r²SCAN+rVV10 run on Sr-substituted polar orthorhombic ZrO2 with Sr on 3.12% of cation sites and 1.56% of the O sites vacant to compensate it, (111) epitaxial film, biaxial strain of 0%, alloy modelled by one Zr31SrO63 SQS, spatially uniform switching by oxygen transit through the metal planes, via Pbcm (remark: not checked against measurements) finished: ferroelectric switching barrier = 129.5 meV per formula unit, ΔE between final and initial polarization states, E_final − E_initial, with dopants kept on their original sites = -0.1 meV per formula unit, c-axis spontaneous polarization, half the polarization change on switching = 64.5 μC/cm², Ps (⊥ film plane) = 37.6 μC/cm²
r²SCAN-D4//ωB97X-D3(BJ) run on the gas-phase dissociative electron attachment e⁻ + SrCp2 → SrCp + Cp⁻ (remark: not checked against measurements) finished: thermochemical onset at 0 K = 2.00 eV
scalar-relativistic ωB97M-V run on two-atom system of uncharged Mo and Ta in free space, lowest state found, E(AB) − E(A) − E(B) (remark: not checked against measurements) finished: E_int at R = 0.35 Å = 10260.2 eV, E_int at R = 0.4 Å = 7028.0 eV, E_int at R = 0.45 Å = 4919.5 eV, E_int at R = 0.5 Å = 3458.1 eV, E_int at R = 0.6 Å = 1817.6 eV, E_int at R = 0.7 Å = 1031.4 eV
rev-vdW-DF2 run on SiH2Cl adsorbed on Ru/Si-terminated CsCl-type RuSi(110) finished: shortest Si–Ru bond length between adsorbate and surface = 2.38 angstrom, shortest H–Ru bond length between adsorbate and surface = 1.72 angstrom, longest intra-adsorbate Si-H bond length = 1.75 angstrom, d(Si–Cl) in the adsorbate = 2.10 angstrom
HSE06 (relaxed in HSE06) run on N on O's site in amorphous In-Ga-Zn oxide (In:Ga:Zn = 5:1:6), at an O site originally bonded to Zn at 2.02 Å, In at 2.14 Å, Zn at 2.24 Å, In at 2.36 Å (remark: a learned potential made the glass; not checked against measurements, and a related check on crystals missed; one site in one model) finished: trap depth Ec − Et (+/0) = 0.00 eV, trap depth Ec − Et (0/−) = 0.54 eV, trap level Et − Ev (+/−) = 2.01 eV, trap level Et − Ev (+/0) = 2.28 eV, trap level Et − Ev (0/−) = 1.74 eV
harmonic transition-state theory on optB88-vdW//rev-vdW-DF2 run on the reaction CH3CN* + O* → CH2CN* + OH* on Co(0001) (remark: the same calculation in rev-vdW-DF2 missed its lab check on barriers) finished: log10 of the site-normalized forward rate constant in s⁻¹ at unit coverages, 200 °C = -0.5, log10 of the site-normalized forward rate constant in s⁻¹ at unit coverages, 300 °C = 1.9, log10 of the site-normalized forward rate constant in s⁻¹ at unit coverages, 400 °C = 3.5, log10 kb (s⁻¹ per site, unit coverages) at 300 °C = 7.6
DFT (LDA) run on P42/nmc tetragonal HfO2, Ba on 3.12% of cation sites, compensating O vacancies on 1.56% of O sites, in-plane lattice fixed to the polar phase's (111) plane at -3% biaxial strain, most stable orientation of this phase, one Hf31BaO63 special quasirandom structure (remark: not checked against measurements; the tetragonal cell is distorted, and is tetragonal only on average) finished: shortest pseudocubic lattice parameter = 5.013 angstrom, intermediate axis length of the pseudocubic unit cell = 5.043 angstrom, largest pseudocubic lattice parameter = 5.071 angstrom
ωB97M-V//ωB97X-D3(BJ) run on gaseous Mo(CO)3(SMe2), name: tricarbonyl(dimethyl sulfide)molybdenum (remark: not checked against measurements) finished: adiabatic ionization potential = 6.87 eV
transition-state theory on r²SCAN+rVV10 with PBEsol's prefactor run on a single Rh adatom on two layers of pseudomorphic Rh on Ru(0001) (remark: not checked against measurements; the program warned about an electronic state; functionals disagree on its spin; the slab's magnetism may be an artefact; the added element's arrangement is assumed) finished: single-path hopping rate in the most favorable direction at 25 °C = 2.3e+09 s⁻¹, single-path hopping rate in the most favorable direction at 100 °C = 9.6e+09 s⁻¹, single-path hopping rate in the most favorable direction at 250 °C = 4.9e+10 s⁻¹, single-path hopping rate in the most favorable direction at 400 °C = 1.2e+11 s⁻¹
r²SCAN+rVV10//rev-vdW-DF2 run on TaN(10-11) surface reaction TaNCl2* → TaNCl* + Cl* (ε phase, N-terminated slab) (remark: this method puts whole depositions too far uphill) finished: reaction energy with each species adsorbed separately = -0.09 eV
B3LYP-D4/C-PCM run on transition state 2 of the aqueous Si(NH2)3-NHSiH3 + H3PO4 reaction (Si-N cleavage, silicon nitride cluster model), 3 further explicit waters, etchant at 1 mol/L, associative path; at this point: 2 H transfers finished: Si–N distance to the leaving group = 1.739 angstrom, imaginary frequency (absolute value) = 804 cm^-1
TASK on r²SCAN geometries run on Nb-substituted ZnO (P63mc, Zn-site dopant fraction 2.08%, dopant density 8.8×10²⁰ cm⁻³), periodic array of neutral dopants, at the undoped r2SCAN lattice, site symmetry m, no spin-orbit coupling (remark: not checked against measurements; another form is close in energy, and other methods may prefer it; one dopant per cell can't show mixed charge states; dopant states pin the Fermi level, so the carrier count is an estimate) finished: number of free electrons per dopant atom = 1.64
DFT-r2SCAN run on low-density a-InGaZnO4 model with ρ = 5.24 g·cm⁻³, In atom (bonded to 5 O; to 6 O without the defect; 2.05 Å from the defect) at an O vacancy (charge +2; the missing O was bonded to 2 In and 2 Zn; nearest metals In at 2.0 Å, Zn at 2.2 Å, Zn at 2.3 Å, Ga at 3.4 Å and Ga at 3.8 Å) (remark: not checked against measurements; a learned potential made the glass; includes a lasting rearrangement of the glass; without the cell's charged background, about 0.2 eV higher per unit of positive charge; with the core hole its sign may differ) finished: initial-state contribution to the In 1s binding energy shift from the average over In atoms in the defect-free film = 0.02 eV, change in the atom's initial-state In 1s binding energy on introducing the defect = 0.60 eV
PBEsol ΔSCF on r²SCAN+rVV10 geometries run on bare Rh(111), surface Rh atom (bonded to 9 Rh, and to Mo of the adsorbate; 0.1 Å above the adsorbate-free surface's top heavy atom) beside the adsorbed product of the step MoF6 → MoF5* + F*, coverage 1.01 per nm² (remark: its lab check passed, but had no case like this; the product may have lower forms) finished: Rh 3d5/2 binding energy (referenced to the Fermi level, calibrated to one measured line) = 307.55 eV, XPS chemical shift of Rh 3d5/2 from the substrate component = 0.34 eV
ωB97M-V//PBE0-D3(BJ) run on the gas-phase reaction Li(dmap) → Li + dmap, dmap: 1-dimethylamino-2-propoxo (remark: not checked against measurements) finished: bond strength as the dissociation enthalpy at T = 298 K = 418.8 kJ/mol, ΔG (298 K, 1 bar) = 378 kJ/mol, ΔG (500 K, 1 bar) = 351 kJ/mol, ΔG (700 K, 1 bar) = 323 kJ/mol
r²SCAN+rVV10 run on 4H-SiC(0001), with one H on each top Si atom, after replacing 1.0 H per nm² by F, 0.98 nm² supercell (remark: from a provisional projection; on the hexagonally stacked one of this polytype's two terraces) finished: ICOHP_avg,before of retained Si–C back bonds for surface Si that ends up bonded to 1 added F = -7.02 eV, mean ICOHP per intact Si–C back bond in the modified surface, surface Si carrying 1 added F = -7.42 eV
RPBE//r²SCAN+rVV10 run on clean molybdenum (110) surface, inhibitor layer of ethanol (bound by EtOH → C2H5O* + ½ H2), surface cell area 1.54 nm² (remark: r2SCAN+rVV10 missed its lab check on layers' densities and losses) finished: reaction energy per added molecule from 5.2 to 5.9 per nm² = 0.92 eV, reaction energy per added molecule from 5.9 to 6.5 per nm² = 1.12 eV
optB88-vdW//r²SCAN+rVV10 run on Cu2O(100) with 5.6×10¹⁴ cm⁻² bridging OH (copper native oxide model), tricarbonyl(trimethylenemethane)ruthenium adsorbed on a full inhibitor layer of acetic acid (bound by AcOH + OH* → C2H3O2* + H2O; 5.6 per nm²), less one molecule per cell,, surface cell area 1.43 nm² (remark: not checked against measurements) finished: molecular adsorption energy, E(surface + molecule) − E(surface) − E(molecule) = -0.86 eV
r²SCAN-D4//ωB97X-D3(BJ) run on gaseous Ta(NEtMe)2, name: bis(ethylmethylamido)tantalum (remark: not checked against measurements) finished: vertical ionisation energy (VIE) = 5.47 eV
r²SCAN+rVV10 run on GaN in the flat-layer P6_3/mmc-type hexagonal structure (planarity imposed), with Ca on 4.17% and Ta on 2.08% of cation sites, relaxed lattice parameters and positions (zero stress), one Ga45Ca2TaN48 SQS, no configurational averaging finished: ECN(Ga) = 3.6, average bond length of Ga = 1.950 angstrom, ECN(Ca) = 4.6, average bond length of Ca = 2.242 angstrom, ECN(Ta) = 4.2, average bond length of Ta = 1.986 angstrom
DFT-HSE06 run on Se-doped puckered SnSe monolayer, Se on the Sn sublattice, free-standing (remark: the same atoms are lower as another defect; such sites, shapes and spins missed their lab check) finished: net spin magnetic moment (q = +2) = 0.0 Bohr magnetons, net spin magnetic moment (q = +1) = 1 Bohr magnetons, net spin magnetic moment (q = 0) = 0.0 Bohr magnetons, net spin magnetic moment (q = -2) = 0.0 Bohr magnetons
DFT-PBEsol run on Si0.5Ge0.5(100), with OH on each dimer's Si and H on its Ge, on alternate sides of the row, band of the Ge-H stretch of GeH bonded to two Ge and Si (mixed with the Ge-H stretch of GeH bonded to Ge and two Si; one mode per cell), 1.2 nm² surface cell (remark: one random arrangement of the alloy) finished: harmonic frequency ω = 1993 cm^-1
ωB97M(2)//PBE0-D3(BJ) run on gas-phase reaction Ni(iPr-fmd)2 → Ni(iPr-fmd) + iPr-fmd, iPr-fmd: N,N'-diisopropylformamidinato (remark: not checked against measurements; a ground state's spin is unsure) finished: bond strength as the dissociation enthalpy at T = 298 K = 375.0 kJ/mol
ωB97M-V//ωB97X-D3(BJ) run on gaseous MoCl5(OMe2)⁻, triplet, anion of: pentachloro(dimethyl ether)molybdenum (remark: the singlet is spin-contaminated, so the true gap is probably about twice this) finished: singlet–triplet electronic energy gap (ES − ET) = 0.35 eV
DFT-HSE06 run on monoclinic HfO2 (P2_1/c, #14), interstitial Ti atom (Ti_i), charge +3, spin 1/2, about C1 symmetry, nucleus: Ti with 6 O at 1.89 to 2.67 Å and 2 Hf at 2.57 to 2.69 Å, part of the defect and with the most spin finished: spin-up minus spin-down electron count in the atom's Voronoi cell = 0.747 electrons, integrated s spin density inside the atomic PAW sphere = 0.010 electrons, spin-up minus spin-down p occupation in the atom's PAW sphere = 0.008 electrons, integrated d spin density inside the atomic PAW sphere = 0.718 electrons
transition-state theory on rev-vdW-DF2//r²SCAN+rVV10 (no better than guessing on published processes) run on bare Ru(0001) versus 4H-SiC(0001), with one OH on each top Si atom, initial uptake of bis(ethylcyclopentadienyl)ruthenium after the inhibitor (dimethylamino)trimethylsilane (100 Pa; a layer with a one-molecule gap in each cell wherever it stays), P_prec = 10 Pa (remark: this method missed its lab check on sticking probabilities; first steps on ideal surfaces, not a film's selectivity; this approach missed its lab check on selectivity; uptake on Ru(0001) may be too high; uptake on hydroxylated SiC may be too high) finished: log10(rate on Ru(0001) / rate on hydroxylated SiC) at 150 °C = 32.0, log10(rate on Ru(0001) / rate on hydroxylated SiC) at 250 °C = 27.0, log10(rate on Ru(0001) / rate on hydroxylated SiC) at 350 °C = 23.7
r²SCAN+rVV10 run on a 3-atom Ir cluster on β-Si3N4(10-10) with 4.5 NH2 and 4.5 NH per nm², lowest form found, unreacted with the surface (remark: this method missed its lab check; an atom lies within the surface; may include a change of the surface itself; rests on an intact structure that is metastable against reacting with the surface) finished: cluster binding energy per atom vs. separated adatoms on the surface (positive = bound) = 1.66 eV, detachment energy of one atom to an isolated adatom = 3.02 eV
transition-state theory on ωB97M-V//r²SCAN+rVV10 run on non-crystalline SiO2 with 4.1 surface OH groups per square nanometer, reaction O-H* + SiH3(nBu) → O-SiH2(nBu)* + H2 (SiH3(nBu) = butylsilane), in-plane cell area 1.45 nm², pressure of the gas 10 Pa (remark: r2SCAN+rVV10 missed its lab check on sticking probabilities; one patch of a glass that a learned potential made; the slab has a lower form) finished: log10(net TOF / s⁻¹) at 150 °C, without competing reactions = -12.7, log10(net TOF / s⁻¹) at 250 °C, without competing reactions = -10.7, log10(net TOF / s⁻¹) at 350 °C, without competing reactions = -9.3, log10(net TOF / s⁻¹) at 450 °C, without competing reactions = -8.2
r²SCAN + a Boltzmann size-effect model run on h-Al2Ti, top surface (010), transport within that plane at right angles to [100], monocrystalline, completely diffuse boundary scattering, cell chosen with a < b (remark: not checked against measurements; its bulk resistivity comes from a calculation that missed its lab check) finished: film resistivity ρ at t = 5 nm, T = 295 K = 44.2 μΩ-cm, film resistivity ρ at t = 10 nm, T = 295 K = 33.7 μΩ-cm, film resistivity ρ at t = 20 nm, T = 295 K = 27.7 μΩ-cm
TASK run on Si substituting for C close to the interface of SiO2 with the polar 4H-SiC surfaces, within the 4H-SiC layer, 1.1 Å from its Si-polar (0001) face adjoining SiO2 at interface 1, site bonded to 4 Si (remark: one site in one model; the same calculation in HSE06 missed its lab check) finished: effective correlation energy U_eff at charge state +1 = 0.62 eV
binary-encounter-Bethe (BEB) theory on Hartree-Fock orbitals with an ωB97M-V threshold run on gaseous AlBr3, name: aluminium tribromide (remark: not checked against measurements) finished: electron-impact ionisation rate coefficient for Maxwellian electrons at kT = 2 eV = 3.1e-16 m³/s, electron-impact ionisation rate coefficient for Maxwellian electrons at kT = 3 eV = 3e-15 m³/s, electron-impact ionisation rate coefficient for Maxwellian electrons at kT = 5 eV = 2.1e-14 m³/s, electron-impact ionisation rate coefficient for Maxwellian electrons at kT = 10 eV = 1.1e-13 m³/s
r²SCAN+rVV10 run on non-crystalline Al2O3 with 7.2 surface OH groups per square nanometer, reaction O-H* + Ru(C6H6)(chd) → O-Ru(C6H6)(chd·H)* (Ru(C6H6)(chd) = (benzene)(1,3-cyclohexadiene)ruthenium), surface cell area 1.11 nm² (remark: not checked against measurements; one patch of a glass that a learned potential made; other bonds change too; the slab has a lower form) finished: final-state energy with products adsorbed, relative to reactants at infinite separation = -0.91 eV